{"formula": "antipolar orthorhombic (Pbca) HfO2 doped with 3.12 cat.% Ba, charge-compensated by oxygen vacancies on 1.56% of the O sites", "case": "coherent with the (111) plane of the polar phase at 0% biaxial strain, in its own most stable orientation, one SQS supercell (Hf31BaO63)", "xc": "PBEsol", "remark": "not checked against measurements", "shortest pseudocubic lattice parameter [angstrom]": 5.011, "second-longest pseudocubic lattice parameter [angstrom]": 5.078, "longest pseudocubic lattice constant [angstrom]": 5.246}
{"formula": "Pbcn-phase Hf0.5Zr0.5O2 with Y and Ta substituting 6.25% and 6.25% of the cations, respectively", "case": "σ = 0, single SQS configuration, Hf14Zr14Y2Ta2O64", "xc": "r2SCAN", "remark": "not checked against measurements", "shortest pseudocubic lattice parameter [angstrom]": 4.957, "second-longest pseudocubic lattice parameter [angstrom]": 5.234, "longest pseudocubic lattice constant [angstrom]": 5.741}